compound & system & functional & remark & result \\
\hline
aqueous cleavage of the Si-O bond of SiF3-OAl(OH)3⁻ (a cluster model of a silicate of Al) by HF with H3O⁺ & reactants plus 3 explicit H2O, preformed etchant complex conc. 1 M, associative mechanism & PBE0-D3(BJ)/SMD//B3LYP-D4 & this method missed its lab check; in ωB97M-V/SMD it lies below a neighboring minimum, so is no barrier from that side; includes the metal's uptake of water; the metal may hold too few waters; forms with a further bridge, which can be much lower, were left out & G$_{rel}$ of the 4th TS (H transfer, 25 °C, zero at separated reactants) -32.1 kJ/mol \\
gas-phase formation of Ta(OH)$_3$I$_2$ and HI from Ta(OH)$_2$I$_3$ and H$_2$O by protonolysis & - & ωB97M-V//ωB97X-D3(BJ) & this method missed its lab check on activation energies & ΔH$_{TS}$ (298 K, singlet, step 1 of 2, vs. separated reactants) -13.1 kJ/mol \\
O interstitial near the Si(001) interface with Si$_4$O$_5$N$_2$ & 0.1 Å from interface 1 on the amorphous Si$_4$O$_5$N$_2$ side, Fermi level at the Si VBM, O$_2$ molecules as reference, 2 Si neighbours (q = 0), 2 Si neighbours (q = -2) & DFT-HSE06 & one site in one model; not checked against measurements & formation energy for a defect charge of 0 -3.87 eV \\
non-crystalline HfO$_2$ carrying 6.7 OH per nm² of surface & surface Hf atom (bonded to 6 O, and to Cl of the adsorbate; 3.1 Å below the adsorbate-free surface's top heavy atom) beside intact adsorbed GeCl4, adsorbed at a surface density of 0.84 × 10¹⁴ per cm² & PBEsol ΔSCF on r2SCAN+rVV10 geometries & its lab check passed, but had no case like this; one small patch, and a learned potential made the glass; at best metastable, as a reacted form is lower; less sure for a transition metal in a compound & ΔBE(Hf 4f7/2) vs. the substrate peak 0.50 eV \\
Co(acac)3 adsorbed on Si-terminated CoSi2(111) precovered with 16.1 Si per nm² & 1.49 nm² cell, acac: acetylacetonate & rev-vdW-DF2 & - & nearest surface Si distance from adsorbate C 2.02 Å; nearest surface Si distance from adsorbate O 1.68 Å; d$_{max}$(C-C) within the adsorbate 1.54 Å; longest Co-O bond length in the adsorbate 2.15 Å; longest C-O bond length in the adsorbate 1.46 Å \\
a Si vacancy with added 4 H near the interface of HfO2 on Si(001) & 3.1 Å into the Si from interface 1, the upper (001) face of Si against HfO2 & DFT-r2SCAN & one site in one model; includes a wider rearrangement of the stack; its rebonding leaves an atom further out short of a bond; not checked against measurements & energy gained on binding 4 isolated hydrogen atoms, Fermi level at mid-gap of Si 11.68 eV \\
lithium in place of an nickel atom in amorphous Ni$_{50}$Ta$_{50}$ & mean value over the sites sampled & DFT-r2SCAN & this method missed its lab check; a learned potential made the glass; some hops end in hardly any well; only 2 sites gave a value; sites were chosen for an easy hop of the host's atom & activation energy offset from nickel self-diffusion by vacancy hopping (migration energy difference minus vacancy binding energy) -0.14 eV \\
cubic La$_2$O$_3$ & Na$_{i}$, atoms exchanged with reservoirs of the pure elements & rev-vdW-DF2 with HSE06 band edges & a lower state may be missing; not checked against measurements & E$_{form}$ (E$_F$ at midgap) 0.16 eV; most stable charge state with the Fermi level at midgap 1 e \\